1. RbBa₂PBr₂ (P6₃/mmc): r²SCAN bulk modulus B 23 GPa
2. Cu₄Sn₃Sb (P6₃/mmc): r²SCAN+rVV10 bulk modulus B 94 GPa